Cs2InCl5 (space group P4/mmm) was studied in DFT-LDA (remark: doubtful: the pseudopotential, basis or grid may have caused an error), where its electron band mass equals 1.02 mₑ.
In₃Al₂P₃As₂ (space group #160) (-1.2% (0001) biaxial strain) was studied in DFT (PBEsol), where its electron band mass equals 0.07 mₑ.
Within rVV10, C₆Br₆ (space group #14) (-1.5% (100) biaxial strain) is found to have an electron band mass of 0.55 mₑ.
Within HSE06+D3, He (space group #229) (remark: doubtful: two programs disagree under rVV10) is found to have an electron band mass of 1.29 mₑ.
LiNbO3-type MgTiO3 (space group R3c) (-1% biaxial strain in the (0001) plane) was studied in DFT (PBEsol), where its electron band mass equals 1.79 mₑ.
Within optB88-vdW, MgCd₂Te₃ (space group #5) ([100], [010] shear strain component = +4.5%) is found to have an electron band mass of 0.08 mₑ.
NaPb₄Ta₃O₁₂ (space group #229) was studied in HSE06 hybrid DFT, where its electron band mass equals 0.27 mₑ.
C₁₀H₈Cl₂F₂N₂Pt (space group #2) was studied in r2SCAN+D3(BJ)-ATM+SOC, where its electron band mass equals 2.65 mₑ.
Within HSE06 hybrid DFT, MgCN₂ (space group #166) is found to have an electron band mass of 0.86 mₑ.
Within HSE06 hybrid DFT, Hf₃Si₂GeN₈ (space group #8) (at 10 GPa) is found to have an electron band mass of 0.28 mₑ.
GaAl2BN4 (space group Imm2) was studied in DFT (PBEsol), where its electron band mass equals 0.30 mₑ.
Within r2SCAN meta-GGA, CsAuO (space group #63) (remark: doubtful: two programs disagree under PBEsol) is found to have an electron band mass of 0.92 mₑ.
Ag₃BrI₂ (space group #44) was studied in DFT-LDA, where its electron band mass equals 0.14 mₑ.
Within rev-vdW-DF2, CN₆O (space group #62) (+2.25% (001) biaxial strain) (remark: doubtful) is found to have an electron band mass of 3.36 mₑ.
Al₅Ga₃Sb₄As₄ (space group #8) was studied in r2SCAN meta-GGA, where its electron band mass equals 0.20 mₑ.
CaO (-2.4% (110) biaxial strain) was studied in rVV10, where its electron band mass equals 0.56 mₑ. Measurements on unstrained CaO (phase not stated) find an electron mass of 0.68 m_e (700 to 800 K, polaron, Hall mobility).
In2GaTeSe2 (space group Cm) was studied in N12, where its electron band mass equals 0.10 mₑ.
C₁₀H₈BrN₃O₂ (space group #11) was studied in r2SCAN+D3(BJ) (remark: doubtful), where its electron band mass equals 8.83 mₑ.
Within DFT (PBEsol), Ca3BeN2O (space group P4/mmm) is found to have an electron band mass of 0.35 mₑ.
Within TASK, Mg₅HgS₄Te₂ (space group #156) is found to have an electron band mass of 0.33 mₑ.
C₂₈H₂₄N₂O₄S₄ (space group #2) was studied in HSE06+D3(BJ), where its electron band mass equals 2.10 mₑ.
C₈H₁₂S₄ (space group #2) (at 1.5 GPa) was studied in DFT-LDA (remark: doubtful), where its electron band mass equals 2.23 mₑ.
Mo₃SSe₅ (space group #8) (-0.75% (001) biaxial strain) was studied in r2SCAN+D3(BJ) (remark: doubtful), where its electron band mass equals 0.61 mₑ.
Within mTASK, ScInSe₂O₈ (space group #164) is found to have an electron band mass of 1.00 mₑ.
Within HSE06 hybrid DFT, ZrGeSi₂O₈ (space group #6) is found to have an electron band mass of 0.73 mₑ.
HgBr (space group #139) (constrained to the HgCl lattice) was studied in rev-vdW-DF2, where its electron band mass equals 0.25 mₑ.
Within HSE06+D3, Ge2H6O2S (space group Cmcm) (-2.25% uniaxial strain along [010]) is found to have an electron band mass of 0.77 mₑ.
Rb₂SiF₆ (space group #225) was studied in DFT-LDA, where its electron band mass equals 0.52 mₑ.
SrCu₃Ge₄O₁₂ (space group #204) was studied in vdW-DF2, where its electron band mass equals 0.29 mₑ.
Na₂CdBr₄ (space group #65) was studied in HSE06 hybrid DFT, where its electron band mass equals 0.37 mₑ.
Within r2SCAN meta-GGA, LuSeO₃F (space group #2) (-0.5% (001) biaxial strain) (remark: doubtful) is found to have an electron band mass of 1.95 mₑ.
Ga₂SnGeO₇ (space group #8) was studied in mBJ, where its electron band mass equals 0.38 mₑ.